Simulation summary

ZnCd4S2Se3 (space group R3m), under biaxial strain of -1% in the (0001) plane / HSE / strain along the (0001) plane normal: 0.777 %
In4Se3S (space group R3m), +2% biaxial strain in the (0001) plane / r2SCAN+D3(BJ) / strain along the (0001) plane normal: -1.569 %
Nb2W3Mo4 (space group P-3m1), under biaxial strain of +1% in the (0001) plane / r²SCAN / strain along the (0001) plane normal: -0.947 %
InAlSb2 (space group R3m), under biaxial strain of +0.75% in the (0001) plane / r²SCAN / strain along the (0001) plane normal: -0.402 %
W3MoS2Se6 (space group P3m1), under biaxial strain of +0.75% in the (0001) plane / r2SCAN+D3(BJ) / strain along the (0001) plane normal: -0.305 %
α-quartz SiO2, under biaxial strain of -1% in the (0001) plane / r²SCAN / strain along the (0001) plane normal: 0.251 %
TiSnTe4 (space group P3m1), under biaxial strain of -1.5% in the (0001) plane / r2SCAN+rVV10 / strain along the (0001) plane normal: 2.142 %
SiSn (space group P63mc), under biaxial strain of -2% in the (0001) plane / HSE / strain along the (0001) plane normal: 0.874 %
LuCoH6 (space group R-3m), +1.5% biaxial strain in the (0001) plane / r²SCAN / strain along the (0001) plane normal: -0.780 %
Ir3Au (space group R-3m), under biaxial strain of -1% in the (0001) plane / r²SCAN / strain along the (0001) plane normal: 0.773 %
CoNi3 (space group R-3m), under biaxial strain of +2.4% in the (0001) plane / r²SCAN / strain along the (0001) plane normal: -1.306 %
MgLu2GeO6 (space group R3), under biaxial strain of -2.4% in the (0001) plane / r²SCAN / strain along the (0001) plane normal: 2.164 %
GaAlAs2 (space group P3m1), under biaxial strain of +1.5% in the (0001) plane / r²SCAN / strain along the (0001) plane normal: -0.559 %
Sn2GeSi (space group R3m), under biaxial strain of -1.5% in the (0001) plane / r²SCAN / strain along the (0001) plane normal: 0.647 %
TiAs (space group P-6m2), -1% biaxial strain in the (0001) plane / r²SCAN / strain along the (0001) plane normal: 0.638 %
Mo2GaC MAX phase, under biaxial strain of +2% in the (0001) plane / r²SCAN / strain along the (0001) plane normal: -2.269 %
La3CuSnSe7 (space group P63), -2.4% biaxial strain in the (0001) plane / r²SCAN / strain along the (0001) plane normal: 4.660 %
Zn2Cd4SeTe5 (space group P3m1), under biaxial strain of -3% in the (0001) plane / HSE / strain along the (0001) plane normal: 2.180 %
Y3CuSnS7 (space group P63), under biaxial strain of +1% in the (0001) plane / r²SCAN / strain along the (0001) plane normal: -1.209 %
SnZr3STe7 (space group P3m1), under biaxial strain of -3.6% in the (0001) plane / r2SCAN+rVV10 / strain along the (0001) plane normal: 2.303 %
Zn4SSe3 (space group P3m1), under biaxial strain of -1.5% in the (0001) plane / r²SCAN / strain along the (0001) plane normal: 0.886 %
α-PtO2 (space group P63mc), under biaxial strain of +2% in the (0001) plane / r2SCAN+D3(BJ) / strain along the (0001) plane normal: -2.361 %
CaBi (space group P63/mmc), under biaxial strain of -1.6% in the (0001) plane / r²SCAN / strain along the (0001) plane normal: 0.434 %
HgScAu2Si2 (space group P-6m2), under biaxial strain of +1.5% in the (0001) plane / r²SCAN / strain along the (0001) plane normal: -1.480 %